Simulation summary

Q: What does PBEsol+SOC give for CrBrI2 (space group Cmcm) (remark: not the ground state; doubtful: it includes the strain energy of another functional's geometry)?
A: The total energy with respect to the Ama2 structure is -3.29 meV per atom.